First-principles data

## AgFeSc2 (110) surface (P4/mmm, no. 123), film 8.8 angstroms in thickness
HISS+SOC results
remark: doubtful
density of states within about 0.2 eV of the Fermi energy: 0.444 states/eV per atom

## Cu2V3 (001) surface (I4/mmm, no. 139), film 13.7 angstroms in thickness
DFT-HSE06 results
density of states within about 0.2 eV of the Fermi energy: 0.625 states/eV per atom

## TiHf2N3 (100) surface (P2_1/m, no. 11), film 5.4 angstroms in thickness
DFT-HSE06 results
density of states within about 0.2 eV of the Fermi energy: 0.190 states/eV per atom

## Pd4PtMg (100) surface (Cmmm, no. 65), film 3.9 angstroms in thickness
mBEEF results
density of states within about 0.2 eV of the Fermi energy: 1.182 states/eV per atom

## CuBaSi (100) surface (P4/nmm, no. 129), film 10.4 angstroms in thickness
r²SCAN+SOC results
density of states within about 0.2 eV of the Fermi energy: 0.438 states/eV per atom

## Cd3Ni (111) surface (Pm-3m, no. 221), film 4.7 angstroms in thickness
BLYP results
remark: doubtful
density of states within about 0.2 eV of the Fermi energy: 0.634 states/eV per atom

## Y2PtSi (P21/m)
DFT-PBEsol results
density of states within about 0.2 eV of the Fermi energy: 0.455 states/eV per atom

## TaZr2Se5Te (Cm, no. 8), two-dimensional structure, 2-layer slab
optPBE-vdW results
density of states within about 0.2 eV of the Fermi energy: 0.407 states/eV per atom

## NiMg2Si (11-20) surface (P6_3/mmc, no. 194), film 4.1 angstroms in thickness
HISS results
density of states within about 0.2 eV of the Fermi energy: 0.316 states/eV per atom

## V2Pd3 (Cmcm), (100) surface, 13.5 Å film
DFT-PBEsol results
density of states within about 0.2 eV of the Fermi energy: 1.192 states/eV per atom
spin polarization near E_F: 15.87 %
max. atomic spin moment m_s: 1.282 μB

## WPd2Ag (P4/mmm)
HSE12s results
density of states within about 0.2 eV of the Fermi energy: 0.409 states/eV per atom
Fermi-surface average of v_F: 7.126 10⁵ m/s

## Co2PdGe2 (100) surface (P4/mbm, no. 127), film 10.2 angstroms in thickness
DFT-PBEsol results
density of states within about 0.2 eV of the Fermi energy: 0.726 states/eV per atom
spin polarization near E_F: -12.21 %
max. atomic spin moment m_s: 1.008 μB